Computed values

When tantalum at an interstitial site in hexagonal gallium nitride (charge +3) is calculated with r2SCAN + T-matrix (remark: not checked against measurements; the defect's scattering is probably a little low; a charged defect's resonance can depend on the cell's size), the ν_res, lowest resonant scattering frequency of phonons, sharp or broad, from phase shifts is 1.4 THz.
When a rhodium dopant on an aluminum site in alpha-aluminum oxide in R-3c (neutral) is calculated with r2SCAN + T-matrix (remark: not checked against measurements), the ν_res, lowest resonant scattering frequency of phonons, sharp or broad, from phase shifts is 9.0 THz.
We ran r2SCAN + T-matrix on Rh on Si's site in β-Si3N4 in P63/m (charge +1) (remark: not checked against measurements; the defect's scattering is probably a little low; a charged defect's resonance can depend on the cell's size; this method makes the pure crystal's conductivity far too high) and found that its ν_res, lowest resonant scattering frequency of phonons, sharp or broad, from phase shifts is 3.5 THz.
We ran PBEsol (partly with r2SCAN force constants) + T-matrix on a tungsten dopant on an indium site in indium gallium zinc oxide in R3m (ordered model, charge +2, 1 unpaired electron) (remark: not checked against measurements; the defect's scattering is probably a little low; a charged defect's resonance can depend on the cell's size; leaves out scattering by the defect's spin or reorientation; the change in the bonds probably reaches beyond the atoms calculated; the real, disordered material conducts heat much less well; sensitive to a small gap between the defect's levels) and found that its ν_res, lowest resonant scattering frequency of phonons, sharp or broad, from phase shifts is 2.0 THz.
We ran r2SCAN + T-matrix on a tin dopant on an aluminum site in zinc-blende aluminum phosphide in F-43m (charge +1) (remark: not checked against measurements; the defect's scattering is probably a little low; a charged defect's resonance can depend on the cell's size) and found that its ν_res, lowest resonant scattering frequency of phonons, sharp or broad, from phase shifts is 2.7 THz.
We ran HSE06 (partly with r2SCAN force constants) + T-matrix on an antimony dopant on a boron site in cubic boron phosphide (charge +2) (remark: not checked against measurements; from a small supercell, whose images affect the defect strongly) and found that its ν_res, lowest resonant scattering frequency of phonons, sharp or broad, from phase shifts is 3.9 THz.
When interstitial Ta in 3C-SiC in F-43m (charge +3) is calculated with HSE06 (partly with r2SCAN force constants) + T-matrix (remark: not checked against measurements; the defect's scattering is probably a little low; a charged defect's resonance can depend on the cell's size; from a small supercell, whose images affect the defect strongly; rough, as a distortion around the defect is nearly unstable), the ν_res, lowest resonant scattering frequency of phonons, sharp or broad, from phase shifts is 2.9 THz.
When a cobalt dopant on a boron site in boron nitride in F-43m (neutral, 2 unpaired electrons) is calculated with PBEsol (partly with r2SCAN force constants) + T-matrix (remark: not checked against measurements; leaves out scattering by the defect's spin or reorientation; rough, as its electronic state depends on the k-points; the force constants are rough; sensitive to a small gap between the defect's levels), the ν_res, lowest resonant scattering frequency of phonons, sharp or broad, from phase shifts is 5.6 THz.
We ran r2SCAN + T-matrix on a vacancy on O's site in monoclinic gallium(III) oxide (threefold (two tetrahedral Ga neighbors) O site, neutral) (remark: not checked against measurements; a lower structure may have been missed; this charge state may not be the stable one) and found that its ν_res, lowest resonant scattering frequency of phonons, sharp or broad, from phase shifts is 3.4 THz.
When sodium at an interstitial site in wurtzite zinc oxide (charge +1) is calculated with r2SCAN + T-matrix (remark: not checked against measurements; the defect's scattering is probably a little low; a charged defect's resonance can depend on the cell's size), the ν_res, lowest resonant scattering frequency of phonons, sharp or broad, from phase shifts is 2.5 THz.
When a vanadium dopant on a silicon site in zinc-blende Ge0.5Si0.5 (ordered model, charge -1, 2 unpaired electrons) is calculated with HSE06 (partly with r2SCAN force constants) + T-matrix (remark: not checked against measurements; leaves out scattering by the defect's spin or reorientation; from a small supercell, whose images affect the defect strongly; the real, disordered material conducts heat much less well), the ν_res, lowest resonant scattering frequency of phonons, sharp or broad, from phase shifts is 2.4 THz.
When a cadmium dopant on an aluminum site in wurtzite aluminum nitride in P63mc (charge -1) is calculated with HSE06 (partly with r2SCAN force constants) + T-matrix (remark: not checked against measurements; the defect's scattering is probably a little low; a charged defect's resonance can depend on the cell's size; from a small supercell, whose images affect the defect strongly), the ν_res, lowest resonant scattering frequency of phonons, sharp or broad, from phase shifts is 3.5 THz.